{"formula": "aqueous oxidation of the Ge-Si bond of GeH2-Si on an edge of a ten-atom cage cut from silicon and capped with H, as on a (100) face, with Si elsewhere (a cluster model of SiGe) by HO2⁻", "case": "microsolvated by 3 additional H2O, c(etchant) = 1 mol/L, oxidation in multiple steps", "xc": "ωB97M-V/C-PCM//B3LYP-D4", "remark": "this method missed its lab check; ωB97M-V's barriers for Ge and SiGe are far above those from measured etch rates", "Gibbs energy barrier at 25 °C (largest rise from the reactants or any minimum reached first) [kJ/mol]": 44.6, "log10 of the Eyring rate per bond in s⁻¹ (25 °C, 1 mol/L of etchant)": 5.0}
{"formula": "RhH(PF3)(ads) → RhH(ads) + PF3(ads) on RhSi(011) with Si termination, MnP structure type, axes b < a < c", "xc": "optB88-vdW//rev-vdW-DF2", "remark": "this method puts whole depositions too far uphill", "reaction energy (each species adsorbed separately) [eV]": 0.70}
{"formula": "atomic N on the Si-terminated tetragonal MoSi2(112) surface", "case": "4 N* per cell, areal density 4.8 nm⁻², weakest-binding N at its minimum-energy site, other N* staying adsorbed", "xc": "rev-vdW-DF2", "height of N above the clean surface's top atoms [Å]": 0.74, "distance from N to the nearest Si [Å]": 1.77, "distance from N to the nearest other N of the layer [Å]": 2.99, "Bader charge of N [e]": -2.16}
{"formula": "reduced-density amorphous InGaZnO4 (ρ = 5.24 g cm⁻³)", "case": "O atom (bonded to 1 Ga and 2 Zn at 1.81 to 1.95 Å), non-defective cell, melt-quench realization 5", "xc": "HSE06 on r2SCAN geometries", "remark": "such values missed their lab check; a learned potential made the glass; the sign means little, as η is near 1", "quadrupole coupling C_Q of ¹⁷O [MHz]": 4.20}